{"compound": "rock-salt lead sulfide", "system": "lead-site arsenic (As_Pb)", "method": "DFT-HSE06", "remark": "this method missed its lab check", "highest stable charge q [e]": 1, "q_min (lowest stable charge state) [e]": 0.00}
{"compound": "ferroelectric lithium niobate", "system": "lithium-site gadolinium (Gd_Li)", "method": "DD-RSH-CAM", "remark": "a further charge may be stable", "highest stable charge q [e]": 2, "q_min (lowest stable charge state) [e]": 0.00}
{"compound": "ordered Mg0.125Zn0.875Se", "space_group": "F-43m", "system": "zinc-site strontium (Sr_Zn), ordered-alloy cell, site 4b, Se coordination number 4, mean interatomic distance to these Se atoms 2.47 Å", "method": "DD-RSH-CAM", "remark": "a charge may not be stable; a further charge may be stable", "highest stable charge q [e]": 2, "q_min (lowest stable charge state) [e]": 0.00}
{"compound": "InAl3As4", "space_group": "P-43m", "system": "interstitial Ru, an ordered alloy", "method": "r2SCAN with HSE06 band edges", "remark": "a lower state may be missing", "highest stable charge q [e]": 2}
{"compound": "HfZrO4", "space_group": "P21", "system": "Er on Zr's site, an ordered alloy", "method": "DD-RSH-CAM", "remark": "this method missed its lab check", "highest stable charge q [e]": 1, "q_min (lowest stable charge state) [e]": -1}
{"compound": "3R-molybdenum disulfide", "system": "molybdenum-site bismuth (Bi_Mo)", "method": "DD-RSH-CAM", "remark": "this method missed its lab check", "highest stable charge q [e]": 0.00}
{"compound": "rhombohedral Sb2Te3", "space_group": "R-3m", "system": "Bi on Te's site, on the 6c site with 3 Sb neighbours at a mean 3.00 Å", "method": "r2SCAN+rVV10 with HSE06 band edges", "remark": "this method missed its lab check", "highest stable charge q [e]": 0.00, "q_min (lowest stable charge state) [e]": -1}
{"compound": "rhombohedral Bi2Se3", "space_group": "R-3m", "system": "Ti on Bi's site", "method": "DFT-HSE06", "remark": "a further charge may be stable; this method missed its lab check", "highest stable charge q [e]": 1, "q_min (lowest stable charge state) [e]": 0.00}
{"compound": "hexagonal molybdenum ditelluride", "system": "iron interstitial (Fe_i)", "method": "r2SCAN+rVV10 with HSE06 band edges", "remark": "a lower state may be missing; a further charge may be stable", "highest stable charge q [e]": 1}
{"compound": "ScAl7N8", "space_group": "Cm", "system": "K on Sc's site, an ordered alloy", "method": "DD-RSH-CAM", "highest stable charge q [e]": 2, "q_min (lowest stable charge state) [e]": -2}
{"compound": "zinc-blende boron phosphide", "space_group": "F-43m", "system": "potassium interstitial (K_i)", "method": "r2SCAN with HSE06 band edges", "remark": "a lower state may be missing; a further charge may be stable", "highest stable charge q [e]": 1, "q_min (lowest stable charge state) [e]": 0.00}
{"compound": "YAG (YAG)", "system": "aluminum-site iridium (Ir_Al), Wyckoff 16a site, 6-fold coordinated by O, mean neighbour distance 1.92 Å", "method": "r2SCAN with HSE06 band edges", "remark": "a further charge may be stable; the carriers may be the host's own; a charge may not be stable", "highest stable charge q [e]": 3, "q_min (lowest stable charge state) [e]": -4}
{"compound": "Al8SbAs7", "space_group": "F-43m", "system": "Nb on Al's site, an ordered alloy, on the 16e site with 4 As neighbours at a mean 2.48 Å", "method": "r2SCAN with HSE06 band edges", "remark": "a charge may not be stable", "highest stable charge q [e]": 2}
{"compound": "rhombohedral barium titanate", "system": "lithium interstitial (Li_i)", "method": "DFT-HSE06", "remark": "a lower state may be missing; a further charge may be stable; this method missed its lab check", "highest stable charge q [e]": 1, "q_min (lowest stable charge state) [e]": 0.00}
{"compound": "ordered Mg0.5Zn0.5Se", "space_group": "P-4m2", "system": "magnesium-site iron (Fe_Mg), ordered alloy", "method": "DFT-HSE06", "remark": "this method missed its lab check", "highest stable charge q [e]": 1, "q_min (lowest stable charge state) [e]": 0.00}
{"compound": "ordered Mg0.75Cd0.25Te", "space_group": "P-43m", "system": "aluminum interstitial (Al_i), ordered alloy", "method": "r2SCAN+rVV10 with HSE06 band edges", "remark": "a lower state may be missing", "highest stable charge q [e]": 3, "q_min (lowest stable charge state) [e]": -1}
{"compound": "ordered GeSe0.75S0.25", "space_group": "P-1", "system": "sulfur-site silicon (Si_S), ordered alloy", "method": "r2SCAN+rVV10 with HSE06 band edges", "remark": "a charge may not be stable; a further charge may be stable", "highest stable charge q [e]": 2}
{"compound": "ordered GeSe0.25S0.75", "space_group": "P-1", "system": "germanium-site arsenic (As_Ge), ordered alloy, Wyckoff position 2i with 2 S and 1 Se neighbors at an average distance of 2.47 Å", "method": "DFT-HSE06", "remark": "this method missed its lab check", "highest stable charge q [e]": 1, "q_min (lowest stable charge state) [e]": -1}
{"compound": "cristobalite-like germanium diselenide", "space_group": "I-42d", "system": "germanium-site bismuth (Bi_Ge)", "method": "DFT-HSE06", "remark": "this method missed its lab check", "highest stable charge q [e]": 1, "q_min (lowest stable charge state) [e]": -1}
{"compound": "LiNbO3-type lithium tantalate", "system": "iron interstitial (Fe_i)", "method": "r2SCAN with HSE06 band edges", "remark": "a lower state may be missing; a charge may not be stable; the carriers may be the host's own", "highest stable charge q [e]": 6}
{"compound": "ordered In0.5Al0.5P", "space_group": "P-4m2", "system": "aluminum-site iron (Fe_Al)", "method": "DFT-HSE06", "remark": "this method missed its lab check", "highest stable charge q [e]": 0.00, "q_min (lowest stable charge state) [e]": -1}
{"compound": "PZT 50/50", "space_group": "R3m", "system": "titanium-site bismuth (Bi_Ti)", "method": "DFT-HSE06", "remark": "this method missed its lab check", "highest stable charge q [e]": 1, "q_min (lowest stable charge state) [e]": -1}
{"compound": "luzonite Ga0.75Al0.25As", "space_group": "P-43m", "system": "gold interstitial (Au_i), ordered alloy", "method": "DD-RSH-CAM", "remark": "a lower state may be missing; this method missed its lab check", "highest stable charge q [e]": 1, "q_min (lowest stable charge state) [e]": -1}
{"compound": "ordered Mg0.25Zn0.75Se", "space_group": "P-43m", "system": "magnesium-site gallium (Ga_Mg), ordered alloy", "method": "DFT-HSE06", "remark": "a further charge may be stable; this method missed its lab check", "highest stable charge q [e]": 1, "q_min (lowest stable charge state) [e]": 0.00}